Computed values

compound  space group  theory  result
Zr2NbPd  P4/mmm  PBEsol  C13 108.1 GPa; C33 187.9 GPa; C44 56.81 GPa; ħω_p (directional average) 4.768 eV; basal-plane Drude plasma energy ħω_p 5.036 eV; c-axis Drude plasma frequency 4.180 eV
YScAu  I4mm, No. 107  PBEsol  C13 54.58 GPa; C33 75.96 GPa; C44 33.97 GPa; ħω_p (directional average) 3.127 eV; basal-plane Drude plasma energy ħω_p 3.262 eV; c-axis Drude plasma frequency 2.839 eV
AlAsSiSe  P3m1, No. 156  rev-vdW-DF2  C13 11.60 GPa; C33 26.63 GPa; C44 7.74 GPa; νH 0.246
BeAg₂GeS₄  I4̄2m, No. 121  LDA  C13 72.63 GPa; C33 135.1 GPa; C44 37.26 GPa; νH 0.345; polycrystalline longitudinal sound velocity 5.023 km/s; transverse wave speed cT in a polycrystalline solid 2.443 km/s
BaPdZnAl  R3m, No. 160  PBEsol  C13 19.55 GPa; C33 81.00 GPa; C44 8.50 GPa; ħω_p (directional average) 4.968 eV; basal-plane Drude plasma energy ħω_p 5.781 eV; c-axis Drude plasma frequency 2.684 eV
SbGaO₂S  P4mm, No. 99  LDA  C13 65.41 GPa; C33 144.1 GPa; C44 10.83 GPa; νH 0.366
Al6TeO12  R-3  r2SCAN  C13 168.4 GPa; C33 352.0 GPa; C44 156.4 GPa; νH 0.276; polycrystalline longitudinal sound velocity 9.280 km/s; transverse wave speed cT in a polycrystalline solid 5.159 km/s
Be₃MgS₃Se  P3m1, No. 156  PBEsol  C13 40.09 GPa; C33 180.2 GPa; C44 24.69 GPa; νH 0.295; polycrystalline longitudinal sound velocity 6.788 km/s; transverse wave speed cT in a polycrystalline solid 3.663 km/s
HfThI₈  I4̄m2, No. 119  PBEsol  C13 15.14 GPa; C33 38.75 GPa; C44 13.47 GPa; νH 0.266; polycrystalline longitudinal sound velocity 2.928 km/s; transverse wave speed cT in a polycrystalline solid 1.654 km/s
Na₃Sr₃AsSb₂  P6̄2m, No. 189  rVV10  C13 17.70 GPa; C33 66.54 GPa; C44 25.36 GPa; νH 0.207; polycrystalline longitudinal sound velocity 3.989 km/s; transverse wave speed cT in a polycrystalline solid 2.424 km/s
K₂ScH₅  P4/mmm, No. 123  vdW-DF3-opt1  C13 5.73 GPa; C33 65.89 GPa; C44 7.55 GPa; νH 0.251; polycrystalline longitudinal sound velocity 4.518 km/s; transverse wave speed cT in a polycrystalline solid 2.605 km/s
Fr₂CuCl₅  P4/mmm, No. 123  PBEsol  C13 11.72 GPa; C33 24.20 GPa; C44 10.13 GPa; maximum local spin moment 0.303 Bohr magnetons; νH 0.269; polycrystalline longitudinal sound velocity 2.200 km/s